Calculated properties

With r2SCAN + harmonic transition-state theory, we obtain for a normal Si-Si linkage near the interface of Si-lattice-matched strained Si0.75Ge0.25(001) with SiO2 (1.6 Å into the Si0.75Ge0.25 from interface 1, total charge 0, reaction: Si-Si + NH3 → Si-NH2 + H-Si) (remark: one path at one site in one model; only H's modes are counted; no tunnelling; not checked against measurements) a kH/kD for the reverse reaction at 125 °C of 1.9 and a kH/kD for the reverse reaction at 400 °C of 1.6.

Calculations on antiparallel-stacked bilayer ZrSe2 (AbC CbA) (out-of-plane pressure of 8 GPa, stacking labeled bottom to top, anions in uppercase) with rev-vdW-DF2 (remark: not checked against measurements; sensitive to the choice of valence shells) yield an energy (enthalpy) with respect to AbC AcB stacking of 346.49 meV per unit cell and an interlayer distance between facing atomic planes of 2.994 Å.

With scalar-relativistic r2SCAN, we obtain for an isolated Ca⁰–Kr⁰ atom pair (head-on impact, CM-frame energies, lowest electronic state obtained) (remark: not checked against measurements) a minimum interatomic separation R_min in a collision at 1000 eV of 0.545 Å and a minimum interatomic separation R_min in a collision at 3000 eV of 0.3756 Å.

Calculations on the gas-phase ion-pair formation e⁻ + CH2NHMe → MeN=CH2⁺ + H⁻ + e⁻ (parent molecule: methylaminomethyl radical) with r2SCAN-D4//ωB97X-D3(BJ) (remark: not checked against measurements) yield a thermochemical reaction threshold ΔE(0 K) of 9.70 eV.

With HSE06 hybrid DFT, we obtain for a nitrogen–silicon defect pair (NO–SiGa) in IGZO in P2/m (Ga and Zn ordered in rows, charge +1, spin 1/2, on the O site with 2 Ga and 2 Zn at a mean 2.03 Å, about C1 symmetry, nucleus: O with 1 Ga at 1.85 Å and 2 Zn at 1.95 to 1.96 Å, 2.67 Å from the atom with the most spin) a smallest-magnitude principal value of the ¹⁷O hyperfine tensor of -19.8 MHz, a ¹⁷O HFC principal value Aii (second largest in magnitude) of -19.9 MHz, a largest-magnitude principal value of the ¹⁷O hyperfine tensor of -52.2 MHz and a core-polarisation term of the isotropic ¹⁷O HFCC of 8.70 MHz.

With rev-vdW-DF2, we obtain for the reaction SiHF2* → SiF2* + H* on Si-terminated tetragonal WSi2(112) (remark: this method missed its lab check) a transition-state energy relative to the adsorbed reactant of 0.61 eV.

With r2SCAN on HSE06 geometries, we obtain for a vacancy of Ga next to a vacancy of N in wurtzite GaN in P63mc (charge +2, spin 1, about Cs symmetry, nucleus: Ga with 4 N at 1.87 to 1.97 Å, 4.67 Å from the atom with the most spin) a ⁶⁹Ga quadrupolar coupling constant CQ of -25.1 MHz and a net unpaired spin inside the atomic Voronoi polyhedron of 0.001 electrons.

With DFT-LDA, we obtain for 8L WSe2 (AbA BcB CaC AbA BcB CaC AbA BcB stacking) (stacking notation starts at the bottom, capitals mark anions) (remark: not checked against measurements) an interlayer distance between the facing atomic planes of layers 7 and 8 from the bottom of 3.081 Å.

Calculations on an O atom (bonded to 1 In, 1 Ga and 1 Zn at 1.82 to 2.21 Å) in amorphous oxide with a metal composition of In:Ga:Zn = 1:1:2 (melt-quench model no. 6, without defects) with r2SCAN with semicore states (remark: such values missed their lab check; a learned potential made the glass) yield a C_Q (e²qQ/h) of ¹⁷O of 5.00 MHz.

With r2SCAN meta-GGA, we obtain for a titanium–nitrogen defect pair (Ti_{Hf}–N_{i}) in monoclinic hafnium oxide in P21/c (charge -1, at a 3-fold site of O, C1 symmetry, local vibrational mode: the only one, mainly a stretch of O-N) (remark: its lab check passed, but had no case like this; the structure may be metastable in r2SCAN) a harmonic wavenumber shift Δν for ¹⁵N-for-¹⁴N substitution at the defect's nitrogen atom of -16.7 cm⁻¹ and a harmonic isotopic shift on replacing ¹⁶O with ¹⁸O at a site 1.46 Å from the defect's N of -21.9 cm⁻¹.

With ωB97X-D3(BJ), we obtain for gaseous MeC≡CMe (name: 2-butyne) a C-H bond distance of 1.093 Å, a r_min(C–C bond) of 1.200 Å and a longest C–C bond distance of 1.465 Å.

With ωB97M-V/SMD//B3LYP-D4, we obtain for the aqueous cleavage of the B-O bond of B(OH)2-OSi(OH)3 (a cluster model of borosilicate glass) by two HF (explicit solvation by 3 extra waters, 1 molar etchant in preassociated form, associative channel) (remark: this method missed its lab check) a Gibbs free energy change from the separated reactants to the product complex at 25 °C of -2.4 kJ/mol.

With r2SCAN-D4//PBE0-D3(BJ), we obtain for the gas-phase reaction Ta(iPr)Cl4 → TaHCl4 + propene (remark: not checked against measurements) an enthalpy change of the reaction at 298 K of 112.0 kJ/mol.

With rev-vdW-DF2, we obtain for O_Co in FM Co(0001) (site depth 4.0 Å) (off-site relaxation of O) (remark: this method missed its lab check on pure metals) a substitution energy E_sub with μ_O = E(H2O) − E(H2) in the gas phase and μ_Co from FM bulk Co of 3.04 eV.

With HSE06 ΔSCF, we obtain for a Hf atom (bonded to 6 O at 2.04 to 2.30 Å and 1 H at 2.07 Å; bonded to the added H; 1.4 Å into the monoclinic HfO2 from the interface) at an O vacancy with added 2 H (charge +2; 0.9 Å into the monoclinic HfO2 from the interface) in a stack of m-phase HfO2(001) on an amorphous SiO2 layer (remark: atoms' shifts narrowly missed their lab check; one small model of the interface; the frozen core made Hf's shifts 21% too large in test molecules) a XPS binding-energy shift of Hf 4f from the same atom's defect-free value of 0.74 eV.

Calculations on the Mo(110)/wz-AlN(0001)/Mo(110) heterostructure under short-circuit conditions (sharp-interface monodomain model, 6 cation planes, Mo (bcc, Im-3m) strained to the film's in-plane cell) with RPBE on r2SCAN+rVV10 geometries (remark: the same calculation in HSE06 missed its lab check; the film is so thin that its interfaces distort its middle) yield an EC − EF at the interface that the polarisation points away from of 1.92 eV, a Φn (P pointing toward the interface) of 2.54 eV, a hole barrier height for polarization directed away from the interface of 2.44 eV and a hole Schottky barrier height with polarization pointing toward the interface of 1.82 eV.

With r2SCAN+SOC, we obtain for Zr5GaSn3 in P63/mcm (geometry optimized at the r²SCAN level) a vF (Fermi-surface average) of 3.34 ×10⁵ m/s.

With r2SCAN + transition-state theory with a kT/h prefactor, we obtain for an As_2O≡Ga• centre near the interface of Al2O3 on Ga-terminated GaAs(001) (0.5 Å into the GaAs from interface 2, the lower cation-terminated (001) face of GaAs against Al2O3, total charge 0, reaction: Ga-H → bare Ga + H on a nearby anion) (remark: one path at one site in one model; not checked against measurements) a common logarithm of the forward rate coefficient in s⁻¹, with zero-point correction, at 125 °C of -5.3 and a common logarithm of the forward rate coefficient in s⁻¹, with zero-point correction, at 400 °C of 2.3.

Calculations on Rh_2 cluster on the clean TiC(100) surface (before reaction with the surface) with RPBE (remark: the same calculation in r2SCAN+rVV10 missed its lab check) yield an energy of the heaped or upright form less the flat-lying form of 2.81 eV.

Calculations on decohesion between adjacent (311) planes in calcium fluoride in Fm-3m (fluorite phase, two F-terminated corrugated cleavage surfaces that interdigitate by 0.82 Å) with r2SCAN meta-GGA (remark: not checked against measurements) yield a relaxed work of separation W_sep in the 1×1 surface cell (both surfaces combined) of 1.679 J/m^2.

With DD-PBE0 on HSE06 geometries, we obtain for Mn on Si's site in diamond cubic Si in Fd-3m (charge 0, spin 3/2, about C3v symmetry, nucleus: Si with 4 Si at 2.33 to 2.36 Å, 3.85 Å from the atom with the most spin, mean of 3 alike) (remark: may be spin-contaminated) a net unpaired spin inside the atomic Voronoi polyhedron of 0.004 electrons.

Calculations on the gas-phase dissociation SnF(OH)2 → SnF(OH) + OH with ωB97M-V//ωB97X-D3(BJ) (remark: not checked against measurements) yield a BDE(0 K) of 1.64 eV.

With rev-vdW-DF2, we obtain for the reaction cyclo[C(CH)CHCHCHCH]* → cyclo[C(C)CHCHCHCH]* + H* on Ir(211) (remark: not checked against measurements) a reaction energy with each species adsorbed separately of -0.51 eV.

Calculations on OH⁻-mediated Si–C bond scission in the SiCN model cluster Si(NH2)3-CH2SiH3 in water (explicit solvation by 3 further H2O, 1 mol dm⁻³ etchant, by an associative mechanism) with r2SCAN-D4/SMD//B3LYP-D4 (remark: this method missed its lab check) yield a Gibbs free energy barrier at 25 °C (largest rise from the reactants or any preceding minimum) of 98.6 kJ/mol and a log10 of the Eyring rate constant per bond (s⁻¹) at 25 °C and 1 M etchant of -4.5.

With r2SCAN+rVV10, we obtain for a surface O atom (bonded to Si, and to Xe of the adsorbate; accepting an H bond from O; 0.7 Å below the adsorbate-free surface's top heavy atom) beside reacted XeF2 (split into FXe (on O) and F (on Si)) on amorphous SiO2 with 4.1 OH per nm² (coverage 0.69 per nm²) (remark: one small patch, and a learned potential made the glass; the surface is metastable, as it has a lower form; other products may be lower) an interatomic distance between bonded O and Si atoms of 1.64 Å, a r(O_surf–Xe_ads) of 2.10 Å and an acceptor···H separation in the H bond accepted from O–H of 1.77 Å.

With optB88-vdW//r2SCAN+rVV10, we obtain for the reaction Ru(tmm)(CO)3 → C7H5O3Ru* + H* (by C-H scission; Ru(tmm)(CO)3 = tricarbonyl(trimethylenemethane)ruthenium) at a full inhibitor layer of CF3COOH (bound by CF3COOH → C2O2F3* + ½ H2; 6.3 per nm²), less one molecule per cell, on clean ruthenium (0001) surface (cell footprint 1.57 nm²) (remark: not checked against measurements; the inhibitors move aside, over an unknown barrier) an energy change of reaction from isolated reactants to adsorbed products of 0.57 eV.

With r2SCAN+rVV10, we obtain for the reaction Si-CH3 + NH3 → Si-NH2 + CH4 of one molecule with one Si-CH3 bond in methylated silica glass (SiCOH) with three Si atoms per methyl group (simulation cell Si30C10O55H30) (lowest obtained in a survey of bonds of the same type) (remark: barely checked against measurements; the glass is a bond-switching model; probably about 0.2 eV too low, to judge by coupled cluster on molecules) a barrier height ΔE‡ relative to the infinitely separated molecule and glass of 1.83 eV.

With optB88-vdW//rev-vdW-DF2, we obtain for the reaction Ni(iPr-dad)2* → Ni(iPr-dad)* + iPr-dad* on Si-terminated NiSi2(111) (iPr-dad: 1,4-diisopropyl-1,4-diazabutadiene) (remark: this method puts whole depositions too far uphill) a reaction energy with each species adsorbed separately of -3.08 eV.

With harmonic transition-state theory on r2SCAN+rVV10//rev-vdW-DF2, we obtain for the dissociation step *AlH(CH3)2Cl → *AlH(CH3)Cl + *CH3 on the (110) facet of RhAl terminated by both Al and Rh (remark: the same calculation in rev-vdW-DF2 missed its lab check on barriers; a bond is so stretched that an adsorbate may be little more than its pieces; only an estimate, as no saddle converged) a log10 of the forward rate constant in s⁻¹ at 200 °C of 13.0, a log10 of the forward rate constant in s⁻¹ at 300 °C of 13.1 and a log10 of the forward rate constant in s⁻¹ at 400 °C of 13.0.

Calculations on an O atom (bonded to 1 In, 1 Ga and 2 Zn; 3.49 Å from the defect) at interstitial H (charge +1; as a hydroxyl; nearest metals Zn at 2.5 Å, In at 2.6 Å, Ga at 2.7 Å, In at 2.8 Å and Zn at 2.9 Å) in amorphous oxide with a metal composition of In:Ga:Zn = 1:1:4 with r2SCAN meta-GGA (remark: such values missed their lab check; a learned potential made the glass) yield a C_Q (e²qQ/h) of ¹⁷O of 2.48 MHz and an EFG asymmetry parameter η of 0.23.

Calculations on the gas-phase reaction AlBr3 + H2O → AlBr2(OH) + HBr with transition-state theory on PBE0-D3(BJ) (remark: not checked against measurements; the saddle lies below the separated products; the reactants first form a complex; the barrier from the reactants' complex may be much higher) yield a log10 k_eff (s⁻¹) per molecule at 100 Pa co-reactant pressure and 200 °C of 4.5, a log10 k_eff (s⁻¹) per molecule at 100 Pa co-reactant pressure and 300 °C of 4.4 and a log10 k_eff (s⁻¹) per molecule at 100 Pa co-reactant pressure and 400 °C of 4.3.

Calculations on solid Ga(C13H20N2O2)Cl (C13H20N2O2 has SMILES CC([O-])=CC(C)=NCCCN=C(C)C=C(C)[O-]) (crystalline molecular solid, P-1 symmetry, primitive-cell Z = 2) with PBE0-D4//rev-vdW-DF2 (remark: the same calculation in rev-vdW-DF2 missed its lab check on differences between like compounds) yield a static energy of sublimation ΔE_sub, phonons and molecular vibrations excluded of 144.8 kJ/mol, an estimated sublimation enthalpy ΔH_sub at 298 K (static ΔE_sub − 2RT) of 139.8 kJ/mol and a static sublimation energy (D4 dispersion term only) of 132.8 kJ/mol.